Simulation summary

harmonic transition-state theory on RPBE//rev-vdW-DF2 predicts that the reaction RuCp2* → Ru(Cp)* + (Cp)* on Ru(10-15) precovered with 1.8 (Cp) per nm² (1.69 nm² cell) (remark: the barrier may be too high, as the path starts above the reactants' lowest state; may be too fast, as any rise to the separated fragments isn't counted) has a log10(reaction probability per collision from the gas) at 300 °C, site blocking by the layer ignored of -19.1.
harmonic transition-state theory on rev-vdW-DF2 gives MoO2Cl2* → MoOCl2* + O* on Mo(110) precovered with 5.3 H/nm² (1.12 nm² cell) (remark: this method missed its lab check on clean surfaces' barriers; may be too fast, as any rise to the separated fragments isn't counted) a log10(reaction probability per collision from the gas) at 300 °C, site blocking by the layer ignored of 0.0.